The Ga–vacancy complex (Ga_Al–Va_Al) in θ-Al2O3 (charge -2, spin 1/2, on the Al site with 4 O at a mean 1.77 Å and the Al site with 4 O at a mean 1.77 Å, about C1 symmetry, nucleus: Ga with 4 O at 1.82 to 1.88 Å, part of the defect, 6.04 Å from the atom with the most spin) was studied in HSE06, where its CQ(⁶⁹Ga) equals 20.6 MHz, its η equals 0.65 and its N↑ − N↓ in the atom's Voronoi cell equals 0.000 electrons.
Within DD-PBE0 on HSE06 geometries, a Rh interstitial (Rh_i) in hexagonal GaN (charge 0, spin 1/2, about C1 symmetry, nucleus: Ga with 4 N at 1.89 to 2.12 Å and 1 Rh at 2.30 Å, 2.3 Å from the atom with the most spin) is found to have a CQ(⁶⁹Ga) of 41.6 MHz and a N↑ − N↓ in the atom's Voronoi cell of 0.001 electrons.
Within PBEsol on HSE06 geometries, Li on Ga's site next to Si on Ga's site in β-Ga2O3 in C2/m (charge +1, spin 1, on the Ga site with 4 O at a mean 1.84 Å and the Ga site with 4 O at a mean 1.84 Å, about C1 symmetry, nucleus: Ga with 6 O at 1.91 to 2.09 Å, 2.0 Å from the atom with the most spin) (remark: the sign means little, as η is near 1) is found to have a CQ(⁶⁹Ga) of -15.5 MHz.
Within HSE06, the Ga–Ge complex (Ga_Al–Ge_Al) in wurtzite AlN in P6_3mc (charge 0, spin 1/2, about Cs symmetry, nucleus: Ga with 4 N at 1.93 to 1.98 Å, part of the defect, 3.21 Å from the atom with the most spin) (remark: this charge is never the stable one) is found to have a CQ(⁶⁹Ga) of 10.0 MHz, a η of 0.40 and a N↑ − N↓ in the atom's Voronoi cell of 0.000 electrons.
Within PBEsol on HSE06 geometries, the Ga–Ge complex (Ga_Zr–Ge_Zr) in monoclinic ZrO2 in P2_1/c (charge 0, spin 1/2, about C1 symmetry, nucleus: Ga with 4 O at 1.89 to 1.94 Å, part of the defect, 2.46 Å from the atom with the most spin) (remark: a lower, rearranged state exists) is found to have a CQ(⁶⁹Ga) of 31.6 MHz and a N↑ − N↓ in the atom's Voronoi cell of -0.006 electrons.
The Li–Mg complex (Li_Zn–Mg_Zn) in monoclinic InGaZnO4 in P2/m (Ga and Zn ordered in rows, charge 0, spin 1/2, about C1 symmetry, nucleus: Ga with 4 O at 1.84 to 1.88 Å, 2.65 Å from the atom with the most spin) was studied in HSE06, where its CQ(⁶⁹Ga) equals 11.4 MHz, its η equals 0.65, its N↑ − N↓ in the atom's Voronoi cell equals -0.004 electrons, its PAW-sphere s spin population of the atom equals -0.002 electrons, its p contribution to the site's PAW-sphere spin magnetisation equals -0.004 electrons and its d-orbital spin population in the atom's PAW sphere equals 0.001 electrons.